| Compound | Space group | Case | Functional | Remark | E$_{vac}$ − E$_{F}$ [eV] | experiment |
|---|---|---|---|---|---|---|
| tetragonal C1 Ge1 Si2 | #122 | (110) slab, 5.3 Å thick film | rev-vdW-DF2 | - | 4.92 | - |
| cubic BAs | - | (110) slab, 5.1 Å thick film | PBE | - | 5.54 | - |
| tetragonal Co1 Ru1 Si2 | #123 | (110) slab, 8.1 Å thick film | optB88-vdW | - | 4.91 | - |
| monoclinic ordered Zr$_{0.25}$Ti$_{0.75}$N | #12 | (010) slab, 6.1 Å thick film | r²SCAN+D3(BJ) | - | 2.99 | - |
| ThRhGa | P-62m | (10-10) surface, 12.3 Å film | r2SCAN | - | 2.85 | - |
| Nb1 S4 W1 | - | ultrathin sheet | LDA | - | 6.19 | - |
| cubic Ba1 O6 Pb1 S1 | #216 | (110) slab, 8.8 Å thick film | PBE | doubtful: the cell's symmetry or starting geometry may have kept it from a lower structure | 5.63 | - |
| cubic B6 La1 | #221 | (110) slab, 5.8 Å thick film | LDA | - | 5.01 | work function 2.5 eV (single crystal, (110) face, 298 K, clean, photoelectron spectroscopy) |
| rhombohedral Cu3 Ni1 | #166 | (11$\bar{2}$0) slab, 6.2 Å thick film | PBEsol | doubtful: the cells may be in different spin or electronic states, so their differences needn't come from the stated change | 4.56 | - |
| Te-I | - | (0001) slab, 8.0 Å thick film | PBE | - | 4.59 | Te (P3121): work function 4.7 eV (polycrystal, preferred literature value) |
| tetragonal Hf3 Si2 | #127 | (100) slab, 10.5 Å thick film | PBEsol | - | 3.88 | - |
| YSb | - | (001) film, about 9 Å thick, with Sc for the outermost Y | HSE06 | doubtful: this k-mesh is coarse for a metal | 4.32 | - |